Computed values

A (0 1 2)-oriented surface of iron copper germanide Fe2CuGe2 (space group Pmma) was studied in r2SCAN meta-GGA, where its vacuum work function equals 4.67 eV.